Calculated properties

- Fe₂P₅O₁₆ (P2/c): r²SCAN+U number of electrons in occupied 3d states per Fe atom 5.6, occupied Fe 3d band center relative to the Fermi level -5.78 eV, number of electrons in occupied 3p states per P atom 1.1, occupied P 3p band center relative to the Fermi level -5.70 eV, number of electrons in occupied 2p states per O atom 5.0, occupied O 2p band center relative to the Fermi level -3.09 eV
- vanadyl molybdate (Cm): r²SCAN+U+rVV10 number of electrons in occupied 3d states per V atom 2.9, V 3d-band center vs. VBM (occupied states) -4.45 eV, number of electrons in occupied 4d states per Mo atom 3.4, Mo 4d-band center vs. VBM (occupied states) -5.33 eV, number of electrons in occupied 2p states per O atom 4.7, O 2p-band center vs. VBM (occupied states) -4.14 eV
- Rb₂AuNpO₆ (I4/mmm): DFT (r2SCAN) number of electrons in occupied 5f states per Np atom 3.6, Np 5f-band center vs. VBM (occupied states) -2.63 eV, number of electrons in occupied 2p states per O atom 4.7, O 2p-band center vs. VBM (occupied states) -2.67 eV
- LaAgAl₃ (I4mm): DFT (r2SCAN) number of electrons in occupied 3p states per Al atom 2.2, occupied Al 3p band center relative to the Fermi level -2.89 eV
- ZrTi₃Se₆ (R-3): DFT (r2SCAN) number of electrons in occupied 4d states per Zr atom 2.8, number of electrons in occupied 3d states per Ti atom 2.8, occupied Ti 3d band center relative to the Fermi level -2.64 eV, number of electrons in occupied 4p states per Se atom 4.6, occupied Se 4p band center relative to the Fermi level -3.89 eV
- indium phosphide (P4₂/mnm): r²SCAN+rVV10 number of electrons in occupied 5s states per In atom 1.0, In 5s-band center vs. VBM (occupied states) -5.95 eV, number of electrons in occupied 5p states per In atom 1.7, number of electrons in occupied 3p states per P atom 3.9, P 3p-band center vs. VBM (occupied states) -2.46 eV
- RhTi₆N₄ (Cmcm): DFT (r2SCAN) number of electrons in occupied 4d states per Rh atom 8.3, occupied Rh 4d band center relative to the Fermi level -3.38 eV, number of electrons in occupied 3d states per Ti atom 2.6, occupied Ti 3d band center relative to the Fermi level -3.05 eV, number of electrons in occupied 2p states per N atom 4.2, occupied N 2p band center relative to the Fermi level -5.45 eV
- Sr₃PtZn (P2₁/m): DFT (r2SCAN) number of electrons in occupied 5d states per Pt atom 9.6, occupied Pt 5d band center relative to the Fermi level -2.99 eV, number of electrons in occupied 3d states per Zn atom 10, occupied Zn 3d band center relative to the Fermi level -7.46 eV
- Mn₂O(PO₄)₂ (Pnma): r²SCAN+U number of electrons in occupied 3d states per Mn atom 4.8, Mn 3d-band center vs. VBM (occupied states) -4.20 eV, number of electrons in occupied 3p states per P atom 1.0, P 3p-band center vs. VBM (occupied states) -5.26 eV, number of electrons in occupied 2p states per O atom 4.9, O 2p-band center vs. VBM (occupied states) -3.09 eV
- Ca₂Ga₂O₅ (Ima2): DFT (r2SCAN) number of electrons in occupied 4s states per Ga atom 0.5, Ga 4s-band center vs. VBM (occupied states) -6.07 eV, number of electrons in occupied 4p states per Ga atom 0.8, Ga 4p-band center vs. VBM (occupied states) -3.72 eV, number of electrons in occupied 2p states per O atom 5.1, O 2p-band center vs. VBM (occupied states) -2.28 eV
- RhCuGe₂ (Pmc2₁): DFT (r2SCAN) number of electrons in occupied 4p states per Ge atom 2.7, occupied Ge 4p band center relative to the Fermi level -4.02 eV
- B6P (R-3m): DFT (r2SCAN) number of electrons in occupied 2p states per B atom 2.4, B 2p-band center vs. VBM (occupied states) -4.48 eV, number of electrons in occupied 3p states per P atom 3.1, P 3p-band center vs. VBM (occupied states) -4.03 eV